Within ωB97M-V/SMD//B3LYP-D4, acid hydrolysis of the Si–N bond in the silicon nitride cluster model Si(NHSiH<sub>3</sub>)<sub>2</sub>(OH)-NHSiH<sub>3</sub> by H<sub>3</sub>O⁺ in aqueous solution (associative attack at 1 molar etchant, with 3 more water molecules included explicitly) (remark: this method missed its lab check; ωB97M-V's Si-N barriers are far below those from measured etch rates) is found to have a maximum Gibbs energy rise from the reactants or any minimum to a later transition state at 25 °C of 47.3 kJ mol⁻¹, a decadic logarithm of the Eyring–Polanyi rate per bond in s⁻¹ at 25 °C with etchant at 1 mol dm⁻³ of 4.5 and an Eyring log(k<sub>2</sub>/M⁻¹ s⁻¹) per bond at 25 °C and infinite dilution of 4.5.

the wet-etch step in which aqueous HF cleaves the Si-H bond of SiGe (modeled as the cluster SiH(GeH<sub>3</sub>)<sub>2</sub>-H) (3 additional explicit H₂O, etchant at 1 mol L⁻¹, alternative pathway (direct, no adduct) rather than the lowest found) was studied in r²SCAN-D4/SMD//B3LYP-D4 (remark: this method missed its lab check), where its maximum Gibbs energy rise from the reactants or any minimum to a later transition state at 25 °C equals 79.9 kJ mol⁻¹.

Within r²SCAN-D4/SMD//B3LYP-D4, NH<sub>4</sub>⁺-assisted Si–O cleavage by aqueous HF<sub>2</sub>⁻ in the Si(OSiH<sub>3</sub>)<sub>2</sub>F-OSiH<sub>3</sub> model of SiO<sub>2</sub> (with 3 extra water molecules treated explicitly, 1 mol L⁻¹ preassembled etchant, via an associative pathway) (remark: this method missed its lab check) is found to have a maximum Gibbs energy rise from the reactants or any minimum to a later transition state at 25 °C of 51.9 kJ mol⁻¹ and a base-10 logarithm of the per-bond Eyring rate in s⁻¹ at 25 °C and a pre-associated etchant concentration of 1 mol L⁻¹ of 3.7.

Within r²SCAN-D4/SMD//B3LYP-D4, the wet-etch step in which aqueous HF<sub>2</sub>⁻ breaks the Si-N bond of the SiBN cluster model Si(NH<sub>2</sub>)<sub>3</sub>-NHBH<sub>2</sub> (3 additional explicit water molecules, 1 M etchant, associative pathway, not the lowest path found) (remark: this method missed its lab check; ωB97M-V's Si-N barriers are far below those from measured etch rates) is found to have a maximum Gibbs energy rise from the reactants or any minimum to a later transition state at 25 °C of 92.2 kJ mol⁻¹.

the aqueous cleavage of the Zn-O bond of Zn(OH)(H2O)2-OIn(OH)2(H2O) (a cluster model of an oxide of In, Ga, Zn or Sn, such as IGZO or ITO) by water (3 further explicit waters, in pure water, hydrolysis) was studied in ωB97M-V/C-PCM//B3LYP-D4 (remark: this method missed its lab check; the metal has fewer neighbors than in many solids, so may react far more easily than its film; the metal may hold too few waters; ωB97M-V's barriers on metals are below measured ones; forms with a further bridge, which can be much lower, were left out), where its maximum Gibbs energy rise from the reactants or any minimum to a later transition state at 25 °C equals 45.4 kJ mol⁻¹ and its common logarithm of the transition-state theory (TST) rate per bond per second in pure water at 25 °C equals 4.8.

the wet-etch step in which aqueous OH⁻ breaks the Si-Ge bond of the SiGe cluster model SiH(GeH<sub>3</sub>)(OH)-GeH<sub>3</sub> (associative attack at 1 molar etchant, with 3 more water molecules included explicitly) was studied in PBE0-D3(BJ)/SMD//B3LYP-D4 (remark: this method missed its lab check; ωB97M-V's barriers for Ge and SiGe are far above those from measured etch rates), where its maximum Gibbs energy rise from the reactants or any minimum to a later transition state at 25 °C equals 59.0 kJ mol⁻¹ and its decadic logarithm of the Eyring–Polanyi rate per bond in s⁻¹ at 25 °C with etchant at 1 mol dm⁻³ equals 2.5.

Ge–H bond cleavage in the germanium cluster model Ge(GeH<sub>3</sub>)<sub>2</sub>(OH)-H by OH⁻ in aqueous solution (associative attack at 1 molar etchant, with 3 more water molecules included explicitly) was studied in ωB97M-V/C-PCM//B3LYP-D4 (remark: this method missed its lab check; rough, as its top isn't a saddle; ωB97M-V's barriers for Ge and SiGe are far above those from measured etch rates), where its maximum Gibbs energy rise from the reactants or any minimum to a later transition state at 25 °C equals 93.9 kJ mol⁻¹ and its decadic logarithm of the Eyring–Polanyi rate per bond in s⁻¹ at 25 °C with etchant at 1 mol dm⁻³ equals -3.7.

Within ωB97M-V/SMD//B3LYP-D4, the Al(OH)<sub>2</sub>(H<sub>2</sub>O)-NHAl(OH)<sub>2</sub>(H<sub>2</sub>O) + 2 HF reaction (aqueous, Al-N cleavage, AlN cluster model) (extra explicit H2O: 3, etchant: 1 mol/L, preassociated, pathway: metal binds incoming ligand first) (remark: this method missed its lab check; rough, as its top isn't a saddle; the metal has fewer neighbors than in many solids, so may react far more easily than its film; the metal may hold too few waters; ωB97M-V's barriers on metals are below measured ones; forms with a further bridge, which can be much lower, were left out) is found to have a maximum Gibbs energy rise from the reactants or any minimum to a later transition state at 25 °C of 58.7 kJ mol⁻¹ and a base-10 logarithm of the per-bond Eyring rate in s⁻¹ at 25 °C and a pre-associated etchant concentration of 1 mol L⁻¹ of 2.5.

the aqueous cleavage of the Si-O bond of Si(OSiH3)2(OH)-OSiH3 (a cluster model of SiO2) by HF with H3O⁺ (3 further explicit waters, etchant at 1 mol/L, its parts already together, associative path) was studied in r²SCAN-D4/SMD//B3LYP-D4 (remark: this method missed its lab check), where its maximum Gibbs energy rise from the reactants or any minimum to a later transition state at 25 °C equals 66.9 kJ mol⁻¹ and its base-10 logarithm of the per-bond Eyring rate in s⁻¹ at 25 °C and a pre-associated etchant concentration of 1 mol L⁻¹ equals 1.1.

Within LC-ωPBE-D3(BJ)/SMD//B3LYP-D4, the aqueous cleavage of the Si-O bond of C6H18O3Si3 (SMILES C[Si]1(C)O[Si](C)(C)[O:2][Si:1](C)(C)O1, between its mapped atoms) by OH⁻ (associative attack at 1 molar etchant, with 3 more water molecules included explicitly) (remark: this method missed its lab check) is found to have a maximum Gibbs energy rise from the reactants or any minimum to a later transition state at 25 °C of 72.9 kJ mol⁻¹ and a decadic logarithm of the Eyring–Polanyi rate per bond in s⁻¹ at 25 °C with etchant at 1 mol dm⁻³ of 0.0.

the aqueous cleavage of the Sn-O bond of Sn(OH)3-OZn(OH)(H2O)2 (a cluster model of an oxide of In, Ga, Zn or Sn, such as IGZO or ITO) by F⁻ (3 extra explicit H2O, [etchant] = 1 M, incoming ligand coordinates to the metal first) was studied in LC-ωPBE-D3(BJ)/SMD//B3LYP-D4 (remark: this method missed its lab check; the metal has fewer neighbors than in many solids, so may react far more easily than its film; the metal may hold too few waters; ωB97M-V's barriers on metals are below measured ones; forms with a further bridge, which can be much lower, were left out), where its maximum Gibbs energy rise from the reactants or any minimum to a later transition state at 25 °C equals 54.6 kJ mol⁻¹ and its decadic logarithm of the Eyring–Polanyi rate per bond in s⁻¹ at 25 °C with etchant at 1 mol dm⁻³ equals 3.2.

Within ωB97M-V/C-PCM//B3LYP-D4, Ge–Si bond oxidation in GeH(GeH<sub>3</sub>)<sub>2</sub>-SiH<sub>3</sub> (SiGe cluster model) by aqueous H<sub>2</sub>O<sub>2</sub> (3 additional H2O treated explicitly, etchant at 1 mol dm⁻³, oxidation in one elementary step as an alternative to the lowest route found) (remark: this method missed its lab check; ωB97M-V's barriers for Ge and SiGe are far above those from measured etch rates) is found to have a maximum Gibbs energy rise from the reactants or any minimum to a later transition state at 25 °C of 145.6 kJ mol⁻¹.

Within ωB97M-V/C-PCM//B3LYP-D4, aqueous-phase Si–C scission by HF in the SiF<sub>3</sub>-CH(SiH<sub>3</sub>)<sub>2</sub> cluster model of SiC or SiCO (3 additional explicit water molecules, 1 M etchant, associative pathway, not the lowest path found) (remark: this method missed its lab check) is found to have a maximum Gibbs energy rise from the reactants or any minimum to a later transition state at 25 °C of 163.6 kJ mol⁻¹.

Within PBE0-D3(BJ)/SMD//B3LYP-D4, the oxidation of the Ge–Ge bond in the germanium cluster model GeH<sub>2</sub>F–GeH<sub>3</sub> by HO<sub>2</sub>⁻ in aqueous solution (extra explicit H2O: 3, etchant: 1 mol/L, reaction type: multistep oxidation) (remark: this method missed its lab check; ωB97M-V's barriers for Ge and SiGe are far above those from measured etch rates) is found to have a maximum Gibbs energy rise from the reactants or any minimum to a later transition state at 25 °C of 72.2 kJ mol⁻¹ and a decadic logarithm of the Eyring–Polanyi rate per bond in s⁻¹ at 25 °C with etchant at 1 mol dm⁻³ of 0.1.

hydrolysis of the Ge–Si bond in the SiGe cluster model Ge(SiH<sub>3</sub>)F<sub>2</sub>-SiH<sub>3</sub> by H2O in aqueous solution (microsolvated by 3 additional waters, in pure water, direct adduct-free channel) was studied in PBE0-D3(BJ)/SMD//B3LYP-D4 (remark: this method missed its lab check; ωB97M-V's barriers for Ge and SiGe are far above those from measured etch rates), where its maximum Gibbs energy rise from the reactants or any minimum to a later transition state at 25 °C equals 153.2 kJ mol⁻¹ and its common logarithm of the transition-state theory (TST) rate per bond per second in pure water at 25 °C equals -14.0.

Within ωB97M-V/C-PCM//B3LYP-D4, the oxidative attack of HO<sub>2</sub>⁻ on the Si–Si bond of the SiH(SiH<sub>3</sub>)F–SiH<sub>3</sub> cluster model of Si in water (extra explicit H2O: 3, etchant: 1 mol/L, reaction type: multistep oxidation) (remark: this method missed its lab check; rough, as its top isn't a saddle) is found to have an activation free energy at 25 °C (largest rise from the reactants or any earlier minimum, on or off the pathway) of 44.9 kJ mol⁻¹ and a decadic logarithm of the Eyring–Polanyi rate per bond in s⁻¹ at 25 °C with etchant at 1 mol dm⁻³ of 4.9.

the Si(SiH<sub>3</sub>)<sub>3</sub>-H + H<sub>2</sub>O<sub>2</sub> reaction (aqueous Si-H oxidation, cluster model of Si) (extra explicit H2O: 3, etchant: 1 mol/L, reaction type: multistep oxidation) was studied in ωB97M-V/C-PCM//B3LYP-D4 (remark: this method missed its lab check), where its maximum Gibbs energy rise from the reactants or any minimum to a later transition state at 25 °C equals 154.8 kJ mol⁻¹ and its decadic logarithm of the Eyring–Polanyi rate per bond in s⁻¹ at 25 °C with etchant at 1 mol dm⁻³ equals -14.3.

the aqueous cleavage of the Si-O bond of SiF-O at a corner of the cage Si4O6, whose other corners bear H (a cluster model of SiO2) by H3PO4 (3 further explicit waters, etchant at 1 mol/L, associative path) was studied in r²SCAN-D4/SMD//B3LYP-D4 (remark: this method missed its lab check), where its maximum Gibbs energy rise from the reactants or any minimum to a later transition state at 25 °C equals 32.5 kJ mol⁻¹ and its decadic logarithm of the Eyring–Polanyi rate per bond in s⁻¹ at 25 °C with etchant at 1 mol dm⁻³ equals 7.1.

aqueous Si–C bond cleavage in the low-k SiCOH model cluster Si(OSiH<sub>3</sub>)<sub>3</sub>–CH<sub>3</sub> by H2O with the assistance of ethylenediamine (associative attack at 1 molar etchant, with 3 more water molecules included explicitly) was studied in r²SCAN-D4/SMD//B3LYP-D4 (remark: this method missed its lab check), where its maximum Gibbs energy rise from the reactants or any minimum to a later transition state at 25 °C equals 147.4 kJ mol⁻¹ and its decadic logarithm of the Eyring–Polanyi rate per bond in s⁻¹ at 25 °C with etchant at 1 mol dm⁻³ equals -13.0.

Within LC-ωPBE-D3(BJ)/SMD//B3LYP-D4, aqueous Si-O bond breaking by two HF etchant molecules in the Si(CH<sub>3</sub>)(OH)<sub>2</sub>-OSiH<sub>3</sub> cluster model of low-k carbon-doped oxide (1 M pre-complexed etchant, +3 explicit H2O, associative route, alternative to the lowest route found) (remark: this method missed its lab check) is found to have a maximum Gibbs energy rise from the reactants or any minimum to a later transition state at 25 °C of 77.5 kJ mol⁻¹.

the aqueous HF + HCl etch step that breaks the Si-O bond of the SiO<sub>2</sub> model cluster SiF<sub>3</sub>-OSi(OH)<sub>3</sub> (with 3 extra water molecules treated explicitly, 1 mol L⁻¹ preassembled etchant, via an associative pathway) was studied in PBE0-D3(BJ)/SMD//B3LYP-D4 (remark: this method missed its lab check), where its maximum Gibbs energy rise from the reactants or any minimum to a later transition state at 25 °C equals 37.7 kJ mol⁻¹ and its base-10 logarithm of the per-bond Eyring rate in s⁻¹ at 25 °C and a pre-associated etchant concentration of 1 mol L⁻¹ equals 6.2.

Within r²SCAN-D4/SMD//B3LYP-D4, the oxidation of the Si–Sn bond in the SiGeSn cluster model SiH<sub>2</sub>(OH)-SnH<sub>3</sub> by HO<sub>2</sub>⁻ in water (extra explicit H2O: 3, etchant: 1 mol/L, reaction type: multistep oxidation) (remark: this method missed its lab check) is found to have a maximum Gibbs energy rise from the reactants or any minimum to a later transition state at 25 °C of 36.0 kJ mol⁻¹ and a decadic logarithm of the Eyring–Polanyi rate per bond in s⁻¹ at 25 °C with etchant at 1 mol dm⁻³ of 6.5.

Within r²SCAN-D4/SMD//B3LYP-D4, aqueous-phase silicon–oxygen bond scission by HF in silicon oxynitride modeled as the Si(NH<sub>2</sub>)(OH)<sub>2</sub>-OSiH<sub>3</sub> cluster (3 additional explicit water molecules, 1 M etchant, associative pathway, not the lowest path found) (remark: this method missed its lab check) is found to have a maximum Gibbs energy rise from the reactants or any minimum to a later transition state at 25 °C of 80.7 kJ mol⁻¹.

Within r²SCAN-D4/SMD//B3LYP-D4, the aqueous Si(OH)<sub>3</sub>-C(SiH<sub>3</sub>)<sub>3</sub> + F⁻ reaction (Si-C cleavage, SiC or SiCO cluster model) (3 additional explicit water molecules, 1 M etchant, associative pathway, not the lowest path found) (remark: this method missed its lab check) is found to have a maximum Gibbs energy rise from the reactants or any minimum to a later transition state at 25 °C of 73.4 kJ mol⁻¹.

Si-Cl bond breaking in SiCl<sub>2</sub>(OH)-Cl (etch species: OH⁻, solvent: water) (3 additional explicit H₂O, etchant at 1 mol L⁻¹, alternative pathway (direct, no adduct) rather than the lowest found) was studied in ωB97M-V/SMD//B3LYP-D4 (remark: this method missed its lab check), where its maximum Gibbs energy rise from the reactants or any minimum to a later transition state at 25 °C equals 68.8 kJ mol⁻¹.

Within r²SCAN-D4/SMD//B3LYP-D4, the breaking of the In-P bond in a cluster model of InP, In(OH)<sub>2</sub>(H<sub>2</sub>O)-PH<sub>2</sub>, on reaction with HF in the aqueous phase (3 extra explicit H2O, [etchant] = 1 M, incoming ligand coordinates to the metal first) (remark: this method missed its lab check; the metal has fewer neighbors than in many solids, so may react far more easily than its film; the metal may hold too few waters; ωB97M-V's barriers on metals are below measured ones) is found to have an activation free energy at 25 °C (largest rise from the reactants or any earlier minimum, on or off the pathway) of 72.8 kJ mol⁻¹ and a decadic logarithm of the Eyring–Polanyi rate per bond in s⁻¹ at 25 °C with etchant at 1 mol dm⁻³ of 0.0.

Within r²SCAN-D4/SMD//B3LYP-D4, F⁻-induced Si–C bond scission in SiF<sub>3</sub>–CH<sub>3</sub> (low-k SiCOH cluster model) in aqueous solution (associative attack at 1 molar etchant, with 3 more water molecules included explicitly) (remark: this method missed its lab check) is found to have an activation free energy at 25 °C (largest rise from the reactants or any earlier minimum, on or off the pathway) of 111.0 kJ mol⁻¹ and a decadic logarithm of the Eyring–Polanyi rate per bond in s⁻¹ at 25 °C with etchant at 1 mol dm⁻³ of -6.7.

Within LC-ωPBE-D3(BJ)/SMD//B3LYP-D4, the aqueous cleavage of the Si-O bond of Si(OH)3-OB(OH)2 (a cluster model of borosilicate glass) by HF (3 further explicit waters, etchant at 1 mol/L, an alternative to the lowest path found, associative path) (remark: this method missed its lab check) is found to have a maximum Gibbs energy rise from the reactants or any minimum to a later transition state at 25 °C of 68.7 kJ mol⁻¹.

the aqueous cleavage of the Al-O bond of Al(OH)2(H2O)-OAl(OH)2(H2O) (a cluster model of Al2O3) by water (helped by NH3) (3 further explicit waters, etchant at 1 mol/L, hydrolysis) was studied in r²SCAN-D4/SMD//B3LYP-D4 (remark: this method missed its lab check; the metal has fewer neighbors than in many solids, so may react far more easily than its film; the metal may hold too few waters; ωB97M-V's barriers on metals are below measured ones; forms with a further bridge, which can be much lower, were left out), where its maximum Gibbs energy rise from the reactants or any minimum to a later transition state at 25 °C equals 38.4 kJ mol⁻¹ and its decadic logarithm of the Eyring–Polanyi rate per bond in s⁻¹ at 25 °C with etchant at 1 mol dm⁻³ equals 6.1.

Within ωB97M-V/C-PCM//B3LYP-D4, hydrolysis of the Ge–Si bond in the SiGe cluster model Ge(SiH<sub>3</sub>)<sub>3</sub>-SiH<sub>3</sub> by H2O in aqueous solution (alternative direct route with no adduct rather than the lowest route found, in neat water with 3 additional explicit waters) (remark: this method missed its lab check; ωB97M-V's barriers for Ge and SiGe are far above those from measured etch rates) is found to have a maximum Gibbs energy rise from the reactants or any minimum to a later transition state at 25 °C of 233.5 kJ mol⁻¹.

the aqueous cleavage of the Si-N bond of SiH3-NHSiH3 (a cluster model of hydrogen-rich nitride or polysilazane) by F⁻ (3 further explicit waters, etchant at 1 mol/L, associative path) was studied in DLPNO-CCSD(T)/CBS//B3LYP-D4 plus ωB97M-V/SMD solvation (remark: this method missed its lab check; rough, as its top isn't a saddle; ωB97M-V's Si-N barriers are far below those from measured etch rates), where its maximum Gibbs energy rise from the reactants or any minimum to a later transition state at 25 °C equals 77.2 kJ mol⁻¹ and its decadic logarithm of the Eyring–Polanyi rate per bond in s⁻¹ at 25 °C with etchant at 1 mol dm⁻³ equals -0.7.

the aqueous cleavage of the Si-H bond of SiH(SiH3)2-H (a cluster model of silicon) by F⁻ with NH4⁺ (with 3 extra water molecules treated explicitly, 1 mol L⁻¹ preassembled etchant, via an associative pathway) was studied in PBE0-D3(BJ)/SMD//B3LYP-D4 (remark: this method missed its lab check), where its maximum Gibbs energy rise from the reactants or any minimum to a later transition state at 25 °C equals 96.7 kJ mol⁻¹ and its base-10 logarithm of the per-bond Eyring rate in s⁻¹ at 25 °C and a pre-associated etchant concentration of 1 mol L⁻¹ equals -4.1.